Computed values

crystal  space group  system  functional  remark  ΔE$_{sub}$ [eV]
hexagonal Y$_6$PtIn$_2$  P$\bar{6}$2m, no. 189  Ta$_\text{Y}$ center (14-fold site), 1 out of 18  r²SCAN+SOC  doubtful: it includes the strain energy of another functional's geometry  1.4
monoclinic Cd$_3$ZnS$_3$Se  Cm, no. 8  Cu$_\text{Zn}$ center, 1 out of 4  SevenNet-l3i5 (machine-learned potential)  -  1.4